Computed values

* fluorite-type CoSi2 in Fm-3m: AM05 density of states within about 0.4 eV of the Fermi level 0.367 states/eV per atom
* TaNbW2Se8 in P-6m2: LAK density of states within about 0.4 eV of the Fermi level 0.348 states/eV per atom
* Au in Fm-3m, neutral C interstitial, calculated in a cell of 27 atoms: AM05 (remark: doubtful: the k-mesh, or the interpolation on it, may be too coarse) density of states within about 0.4 eV of the Fermi level 0.333 states/eV per atom
* ZrTa4C5 in R-3m, W substituting for Ta (site 2 of 2), 25% W: r²SCAN density of states within about 0.4 eV of the Fermi level 0.322 states/eV per atom
* GeSb2Te4 in R-3m, neutral Ge vacancy, 28-atom cell: r²SCAN density of states within about 0.4 eV of the Fermi level 0.413 states/eV per atom
* Hf2TiN3 in I4/mmm, Hf-site Zr, site fraction 1/10: GGA-PBE density of states within about 0.4 eV of the Fermi level 0.368 states/eV per atom
* NiTi martensite, neutral Ti monovacancy, biaxial ε∥ = -1.5% on (010), 24 atoms/cell: r²SCAN density of states within about 0.4 eV of the Fermi level 0.858 states/eV per atom
* θ-Al2Cu in I4/mcm, Cu-site Pt, 12.5% Pt substitution: LDA density of states within about 0.4 eV of the Fermi level 0.351 states/eV per atom
* TaNbC2 in P1, Nb-site Ti (site 2 of 3), site fraction 1/6: GGA-PBEsol density of states within about 0.4 eV of the Fermi level 0.333 states/eV per atom
* Ti3CN2 in P-3m1: AM05 density of states within about 0.4 eV of the Fermi level 0.367 states/eV per atom
* Ta2W3N5 in P-6m2: GGA-PBE density of states within about 0.4 eV of the Fermi level 0.374 states/eV per atom
* TiRu2IrO8 in Cmm2, neutral Ru monovacancy (site 1 of 2), calculated in a cell of 24 atoms: GGA-PBEsol density of states within about 0.4 eV of the Fermi level 0.604 states/eV per atom
* BaSc4Si3 in P4/mmm, Mn substituting for Sc, 12.5% Mn: GGA-PBE density of states within about 0.4 eV of the Fermi level 0.825 states/eV per atom, spin polarisation near the Fermi level 0.26 %, net spin moment of the cell 2.941 μB, largest spin moment on one atom 3.640 μB
* La7RuPdTe2 in Cm, neutral La vacancy (site 7 of 7), 33-atom cell: LDA (remark: doubtful: the average over energy may be far from the value at the Fermi level itself, and can even change the other way) density of states within about 0.4 eV of the Fermi level 1.033 states/eV per atom
* NbWSe4 in P-6m2, Se-site Cl (next to 3 W), site fraction 1/16: r²SCAN+D3(BJ) density of states within about 0.4 eV of the Fermi level 0.414 states/eV per atom
* In4SeS3 in Pm-3m: LDA density of states within about 0.4 eV of the Fermi level 0.453 states/eV per atom, shear modulus (Hill average) 17.38 GPa, Young's modulus (Hill average) 48.14 GPa, Poisson's ratio (Hill average) 0.385, longitudinal speed of sound in a polycrystal 3.937 km/s, transverse speed of sound in a polycrystal 1.705 km/s
* TaWMoRu in F-43m, neutral Ta monovacancy, calculated in a cell of 32 atoms: GGA-PBE density of states within about 0.4 eV of the Fermi level 0.573 states/eV per atom
* HfTa2C3 in I4/mmm: GGA-PBE density of states within about 0.4 eV of the Fermi level 0.288 states/eV per atom
* TiMoS2Te2 in P3m1, In substituting for Ti, 1 in 4: r²SCAN density of states within about 0.4 eV of the Fermi level 0.315 states/eV per atom
* FeB-type HfSi in Pnma, Hf-site Ta, site fraction 1/16: r²SCAN density of states within about 0.4 eV of the Fermi level 0.261 states/eV per atom
* In2AlAsN2 in Cm: GGA-PBE (remark: doubtful) density of states within about 0.4 eV of the Fermi level 0.172 states/eV per atom
* GaB5N5P in P3m1, neutral B vacancy (site 1 of 5), 48-atom cell: GGA-PBE density of states within about 0.4 eV of the Fermi level 0.041 states/eV per atom
* Ge in I41/amd, neutral vacancy, biaxial ε∥ = +1% on (001), 32 atoms/cell: GFN1-xTB (tight binding) density of states within about 0.4 eV of the Fermi level 0.294 states/eV per atom
* Ga3AsSb2 in P3m1, Sb-site Se (site 2 of 2), site fraction 1/8: r²SCAN density of states within about 0.4 eV of the Fermi level 0.122 states/eV per atom
* Mn2PtNi5 in P4/mmm, neutral Ni monovacancy (next to 4 Mn, 6 Ni and 2 Pt), calculated in a cell of 32 atoms: GGA-PBEsol (remark: doubtful) density of states within about 0.4 eV of the Fermi level 1.042 states/eV per atom, spin polarisation near the Fermi level 14.00 %
* Ba2Pd4Bi3As in I4mm: GGA-PBEsol density of states within about 0.4 eV of the Fermi level 0.576 states/eV per atom
* IrPt in Pmmn, Pt-site Cu, site fraction 1/16: GGA-PBEsol density of states within about 0.4 eV of the Fermi level 1.133 states/eV per atom
* PbSi4CGe4 in Imm2, Ge-site Sb (site 1 of 4), 25% Sb substitution: LDA (remark: doubtful) density of states within about 0.4 eV of the Fermi level 0.214 states/eV per atom
* BaSr3 in Fm-3m, neutral Ba monovacancy, calculated in a cell of 32 atoms: GGA-PBEsol density of states within about 0.4 eV of the Fermi level 1.374 states/eV per atom
* PtNiSi2 in Pmc21, Cu substituting for Ni (next to 2 Ni, 2 Pt and 6 Si), 12.5% Cu: GGA-PBE density of states within about 0.4 eV of the Fermi level 0.306 states/eV per atom
* rock-salt InP in Fm-3m, neutral In vacancy, 32-atom cell: LDA (remark: doubtful) density of states within about 0.4 eV of the Fermi level 0.532 states/eV per atom
* beta-Ti3Au in Pm-3n: MS2 density of states within about 0.4 eV of the Fermi level 1.060 states/eV per atom